[r²SCAN+rVV10] NO/Ir(111), clean surface, coverage 0.98 per nm², intact: minimum N-Ir distance between adsorbate N and surface Ir = 2.05 angstrom, maximum adsorption-induced N–O bond length change = 0.059 angstrom